DFT results

| formula | space group | system | functional | remark | surface formation energy [J m-2] | experimental value |
|---|---|---|---|---|---|---|
| L11 NiCu | - | (11-20) face, 6.2 Å thick layer | PBEsol | - | 2.38 | - |
| NaNCO | #160 | (11-20) face, 6.9 Å thick layer | LDA | - | 0.30 | - |
| cubic aluminum nitride | #216 | (110) face, 15.5 Å thick layer | LAK | doubtful: it includes the strain energy of another functional's geometry | 2.48 | - |
| FeZr2 | #140 | (101) face, 10.4 Å thick layer | r2SCAN | doubtful: it includes the strain energy of another functional's geometry | 1.92 | - |
| NbNiAl2 | I-4m2 | (100) surface, 5.7 Å film | MACE-MPA-0 (machine-learned potential) | - | 1.81 | - |
| Fe2CoNi | Imm2 | (100) surface, 3.7 Å film | PET-OMat-S (machine-learned potential) | - | 2.32 | - |
| Sn3Se2Te | #71 | (100) face, 8.7 Å thick layer | PBEsol | doubtful: it includes the strain energy of another functional's geometry | 0.37 | - |
| zinc-blende InSb | F-43m | (110) surface, 9.2 Å film | PET-OMat-S (machine-learned potential) | - | 0.35 | - |
| CuCoTe4 | #14 | (001) face, 12.7 Å thick layer | PBE | doubtful: it includes the strain energy of another functional's geometry | 0.29 | - |
| WZ gallium arsenide | - | (10-10) face, 13.8 Å thick layer | bond-order (force field) | - | 0.94 | GaAs (zinc-blende, F-43m): surface energy = 0.86 J/m² ((110) face) |
| D019 AlZr3 | - | (0001) face, 5.0 Å thick layer | AM05 | - | 1.91 | - |
| Co2LaGe2 | #139 | (100) face, 4.0 Å thick layer | PBEsol | - | 1.55 | - |